Calculated properties

Al on Pt's site paired with interstitial Pt in PtAl [P213] (lowest such form found) was studied in r2SCAN + dilute-defect thermodynamics (remark: not checked against measurements), where its effective formation energy at 300 °C in the stoichiometric crystal equals 4.68 eV, its effective formation energy at 300 °C with 0.2 at.% excess Al equals 3.46 eV and its effective formation energy at 300 °C with 0.2 at.% excess Pt equals 5.45 eV.
Within HSE06, a Ca-for-Zr substitution in PbZrO3 (PZO) [#55] (remark: a further charge may be stable) is found to have a highest stable charge state of 0.00 e and a minimum stable charge q_min of -2 e.